## KGeF₃ (space group P2₁/m, no. 11), neutral missing F atom (VF) (4-fold site), periodic cell with 30 atoms
PBEsol results
average outward movement of the atoms coordinating the defect site: 0.334 Å
maximum change in position of a host atom: 0.668 Å

## Co₃CuAl₄ (space group P4/mmm, no. 123), neutral missing Co atom (VCo) (site 2 of 2), periodic cell with 32 atoms
r2SCAN results
average outward movement of the atoms coordinating the defect site: -0.053 Å
maximum change in position of a host atom: 0.056 Å

## In₃NSb₂ (space group I-4m2, no. 119), neutral missing N atom (VN), periodic cell with 30 atoms
r2SCAN results
average outward movement of the atoms coordinating the defect site: 0.167 Å
maximum change in position of a host atom: 0.609 Å

## Ti₃AlB₄ (space group Pmmm, no. 47), neutral missing Ti atom (VTi) (12-fold site), periodic cell with 32 atoms
r2SCAN results
average outward movement of the atoms coordinating the defect site: -0.013 Å
maximum change in position of a host atom: 0.052 Å

## MnHgSe₂ (space group P6₃/mmc, no. 194), neutral missing Mn atom (VMn), periodic cell with 32 atoms
r2SCAN results
average outward movement of the atoms coordinating the defect site: 0.076 Å
maximum change in position of a host atom: 0.137 Å

## C14 Laves phase BaMg₂, neutral missing Mg atom (VMg) (12-fold site), periodic cell with 36 atoms
r2SCAN results
average outward movement of the atoms coordinating the defect site: 0.023 Å
maximum change in position of a host atom: 0.141 Å

## Pd₁₄InSb (space group P4/mmm, no. 123), neutral missing Pd atom (VPd) (site 2 of 5), periodic cell with 32 atoms
r2SCAN results
average outward movement of the atoms coordinating the defect site: -0.031 Å
maximum change in position of a host atom: 0.045 Å

## ordered Ga₀.₇₅Al₀.₂₅P₀.₇₅As₀.₂₅ (space group Pmm2, no. 25), neutral missing Al atom (VAl) (next to 2 As and 2 P), periodic cell with 32 atoms
r2SCAN results
average outward movement of the atoms coordinating the defect site: -0.040 Å
maximum change in position of a host atom: 0.114 Å

## La₃Y₃ScSe₈ (space group R-3m, no. 166), neutral missing Y atom (VY), periodic cell with 30 atoms
r2SCAN results
average outward movement of the atoms coordinating the defect site: 0.017 Å
maximum change in position of a host atom: 0.061 Å

## Se₂S (space group P2₁, no. 4), neutral S antisite on the Se site (SSe) (site 1 of 2), periodic cell with 48 atoms
r²SCAN+D3(BJ) results
average outward movement of the atoms coordinating the defect site: -0.066 Å
maximum change in position of a host atom: 0.091 Å

## ordered In₀.₅Al₀.₅P₀.₅Sb₀.₅ (space group P3m1, no. 156), neutral Sb antisite on the In site (SbIn), periodic cell with 36 atoms
r2SCAN results
average outward movement of the atoms coordinating the defect site: 0.163 Å
maximum change in position of a host atom: 0.431 Å

## Ta₂BP (space group P6₃/mmc, no. 194), neutral missing Ta atom (VTa), periodic cell with 32 atoms
r2SCAN results
average outward movement of the atoms coordinating the defect site: -0.017 Å
maximum change in position of a host atom: 0.044 Å